Calculated properties

GGA-PBEsol gives MgIn2SnAs4 [I-42m] a formation energy per atom of -0.23 eV per atom.
PET-OMAD-S (machine-learned potential) gives monoclinic CsGaSe₂ [C2/c] (remark: without LO-TO splitting) a maximum zone-center phonon frequency (no LO-TO splitting) of 279 cm⁻¹.